Calculated properties

[Zn(HSO4)(H2O)5]+ in water (octahedral, singlet, ligand bound by 1 sulfuryl O, protonated at sulfuryl O; ligand, in any protonation state: sulfate) was studied in ωB97M-V/SMD//B3LYP-D4 with no outer waters, where its Wiberg bond order from Zn to the ligand's sulfuryl O equals 0.11, its lowest Wiberg bond order from Zn to water equals 0.09 and its highest Wiberg bond order from Zn to water equals 0.12.